Computed values

We ran SevenNet-0 (machine-learned potential) on Ba2MnReSb4 (I-4m2, No. 119) (remark: without LO-TO splitting) and found that its highest Γ-point phonon frequency is 174 cm^-1.
We ran DFT-PBEsol on Pb2Si3 (Cm, No. 8) and found that its average distance from the Pb site to its 4 nearest neighbors is 2.699 Å.